Calculated properties

Formula & Symmetry & Functional & Volume [Å³/atom] \\
\hline
CaMg5P4 & P-3m1, #164 & DFT-PBEsol & 20.2 \\
Sb2S2Te & R3m & DFT (LDA) & 25.2 \\